monoclinic gallium(III) oxide, titanium-lithium pair (Ti<sub>Ga</sub>–Li<sub>Ga</sub>), charge +1, spin 1, on the Ga site with 4 O at a mean 1.84 Å and the Ga site with 6 O at a mean 2.00 Å, about C1 symmetry, nucleus: Ga with 4 O at 1.82 to 1.89 Å, 4.73 Å from the atom with the most spin | PBEsol on HSE06 geometries (remark: the isotropic part lacks core polarization) | isotropic hyperfine parameter a(⁶⁹Ga): -35.4 MHz | b(⁶⁹Ga) (axial hf term, A∥ = a + 2b): 0.76 MHz
GaN (gallium(III) nitride), beryllium-arsenic pair (Be<sub>Ga</sub>–As<sub>N</sub>), charge 0, spin 1/2, about Cs symmetry, nucleus: Ga with 3 N at 1.92 to 1.94 Å and 1 As at 2.30 Å, 2.3 Å from the atom with the most spin, mean of 2 alike | PBEsol on HSE06 geometries (remark: the isotropic part lacks core polarization) | isotropic hyperfine parameter a(⁶⁹Ga): -20.6 MHz | b(⁶⁹Ga) (axial hf term, A∥ = a + 2b): 4.93 MHz